First-principles data

## tetragonal YNiGa₂Al₄ in P4/mmm
HSE results
mean density of states in a window of roughly ±0.2 eV centred on EF: 0.153 states/eV per atom

## TiTaAl2 in Cmmm
BEEF-vdW results
mean density of states in a window of roughly ±0.2 eV centred on EF: 0.622 states/eV per atom
average Fermi velocity: 4.317 10⁵ m/s
orientationally averaged unscreened plasma frequency: 5.086 eV
direction-averaged resistivity scaling figure of merit (ρ0λ): 9.999 10⁻¹⁶ Ω m²

## tetragonal YZrSn in P4/nmm
r²SCAN results
mean density of states in a window of roughly ±0.2 eV centred on EF: 0.657 states/eV per atom

## tetragonal AuSn₂In in I4̄m2, lattice parameters set to AuAg₂In values
HSE results
mean density of states in a window of roughly ±0.2 eV centred on EF: 0.268 states/eV per atom

## trigonal Ti₂S in P3̄m1
DFT-LDA results
mean density of states in a window of roughly ±0.2 eV centred on EF: 0.574 states/eV per atom
average Fermi velocity: 2.291 10⁵ m/s

## monoclinic RhCuTe₄ in P2/m, P = 2 GPa
HSE results
mean density of states in a window of roughly ±0.2 eV centred on EF: 0.251 states/eV per atom

## cubic MgAgPdZn in F4̄3m, lattice parameters set to MgRhPdZn values
r2SCAN-L results
mean density of states in a window of roughly ±0.2 eV centred on EF: 0.308 states/eV per atom
average Fermi velocity: 11.28 10⁵ m/s

## hexagonal ZnIn in P6₃/mmc
rSCAN results
mean density of states in a window of roughly ±0.2 eV centred on EF: 0.294 states/eV per atom
average Fermi velocity: 12.52 10⁵ m/s